{"formula": "GaN", "case": "interstitial Au atom, charge +2, spin 1/2, about Cs symmetry, nucleus: Ga with 4 N at 1.90 to 2.01 Å and 1 Ga at 2.73 Å, 5.69 Å from the atom with the most spin", "xc": "DD-PBE0 on HSE06 geometries", "remark": "the isotropic part lacks core polarization", "isotropic hf interaction constant a of ⁶⁹Ga [MHz]": -4.63, "⁶⁹Ga anisotropic hyperfine parameter b (A∥ = a + 2b) [MHz]": -0.34}
{"formula": "monoclinic Ga₂O₃", "case": "complex of a substitutional N impurity at the O site and a substitutional Ca impurity at the Ga site, charge +3, spin 1/2, on the O site with 3 Ga at a mean 1.91 Å and the Ga site with 6 O at a mean 2.00 Å, about C1 symmetry, nucleus: Ga with 5 O at 1.84 to 2.15 Å, 2.72 Å from the atom with the most spin", "xc": "HSE06", "remark": "the isotropic part lacks core polarization", "isotropic hf interaction constant a of ⁶⁹Ga [MHz]": 15.4, "⁶⁹Ga anisotropic hyperfine parameter b (A∥ = a + 2b) [MHz]": 1.91}